Within DFT-HSE06, As incorporated on the Al sublattice (As$_{\mathrm{Al}}$) in sapphire (aluminum oxide) (charge -1, spin 1/2, about C3 symmetry) is found to have a total spin-up minus spin-down population of the Al atoms of 0.02 electrons, a total spin-up minus spin-down population of the As atoms of 0.65 electrons and a total spin-up minus spin-down population of the O atoms of 0.33 electrons.